[rev-vdW-DF2] α-cristobalite SiO2(101) with a single-silanol density of 4.9 nm⁻², band of the bend of OH bonded to Si (mixed with the Si-O stretch of OH bonded to Si; motion of the slab's own bonds; the higher in wavenumber of 2 such; 2 modes per cell) at the reacting site before the step O-SiMe3* + HfCl4 → O-HfCl3* + SiMe3Cl (earlier: SiMe3(NMe2) binds at O-H and loses NMe2 as HNMe2), cell covering 1.6 square nanometres (remark: such values missed their lab check in r2SCAN+rVV10): intensity-weighted mean harmonic frequency = 965 1/cm
[r2SCAN meta-GGA] In-Ga-Zn oxide (amorphous, 3:2:1 metal atomic ratio), O atom (bonded to 3 In and 1 Zn; to 3 In without the defect; 2.51 Å from the defect) at an O vacancy holding one H (charge -1; as H on metal; the missing O was bonded to 1 In, 1 Ga and 1 Zn; nearest metals Zn at 1.9 Å, Ga at 1.9 Å, In at 2.2 Å, Ga at 3.2 Å and In at 3.7 Å) (remark: not checked against measurements; a learned potential made the glass; metals trap two of the electrons, and in HSE06 such forms are almost never as stable as charge +1; without the cell's charged background, about 0.2 eV higher per unit of positive charge; with the core hole its sign may differ): initial-state O 1s core-level binding energy shift relative to the O average in the defect-free film = -0.31 eV, ΔE_B(O 1s, initial state) with respect to the same site in the defect-free cell = 0.02 eV
[HSE06 hybrid DFT] ferroelectric orthorhombic HfO2, pair made of a substitutional Ti impurity at the Hf site and a substitutional Y impurity at the Hf site, charge 0, spin 1/2, about C1 symmetry, nucleus: Hf with 7 O at 2.08 to 2.20 Å, 2.13 Å from the atom with the most spin (remark: a lower, rearranged state exists; the electron may be partly the host's own): site spin magnetisation (Voronoi-cell integration) = -0.007 electrons, p contribution to the site's PAW-sphere spin magnetisation = -0.001 electrons, integrated d spin density inside the atomic PAW sphere = -0.007 electrons
[rev-vdW-DF2] RuO4 on unpassivated, bare Al(111), coverage 0.91 per nm², reacted: split into RuO3 (on Al) and O (on Al), 1 Ru-O bond opened (remark: the same calculation in r2SCAN+rVV10 missed its lab check; other products may be lower): reactive adsorption energy from the gas (negative if exothermic) = -7.92 eV